Calculated properties

crystal & case & method & remark & rhodium 3d5/2 electron binding energy below the Fermi level after calibration against a single experimental peak [eV] & ΔBE(Rh 3d5/2) vs. the substrate peak [eV] \\
\hline
pristine Rh(111) & surface Rh atom (bonded to 9 Rh, and to 2 C of the adsorbate; 0.2 Å above the adsorbate-free surface's top heavy atom; one of 2 alike) beside intact adsorbed pyrrole, adsorbate coverage of 1.01 per nm² & PBEsol ΔSCF on r2SCAN+rVV10 geometries & its lab check passed, but had no case like this & 307.21 & -0.01 \\